## L21 LaCu2In
r²SCAN results
bulk modulus K: 79 GPa

## Na3Cd2In9 (space group Immm)
r2SCAN+rVV10 results
ρ: 6.16 g/cc
decomposition energy (negative if stable): 5 meV/atom
cohesive energy per atom: 2.28 eV atom⁻¹
N(E_F): 0.28 per eV per atom

## Ta3Te2 (space group R32)
r²SCAN results
atomic volume: 24.4 Å³ per atom

## Hf5Sn3B (space group P63/mcm)
phonons alone in r2SCAN, at 300 K results
mean free path of conduction electrons at 300 K with the r2SCAN meta-GGA: 4.4 nm

## Ba3MgTa2O9 (space group P-3m1), temperature: 300
HSE results
phonon thermal conductivity along c at 300 K from Boltzmann transport calculations with the HSE06 hybrid functional: 5.02 W/m-K

## Sr2MnHfO6 (space group I4/m)
Boltzmann equation in r2SCAN+U results
remark: without scattering by spins
lattice thermal conductivity anisotropy κ_max/κ_min at 300 K (r2SCAN+U, BTE): 1.10
minimum over directions of the lattice thermal conductivity κ_l at 300 K from Boltzmann transport using r2SCAN with a Hubbard U correction: 3.98 W/m-K
orientation-averaged phonon thermal conductivity at T = 300 K from r²SCAN+U Boltzmann transport calculations: 4.12 W/m-K
average κ_lat (r2SCAN+U, 300 K, grain size 20 nm): 3.16 W/m-K

## Ca6TiO8 (space group Fm-3m)
r²SCAN results
ρ: 3.31 g/cc
decomposition energy (negative if stable): 15 meV/atom
cohesive energy per atom: 5.94 eV atom⁻¹

## Pb3SnTe4 (space group P4/mmm)
r2SCAN+rVV10 results
atomic volume: 33.8 Å³ per atom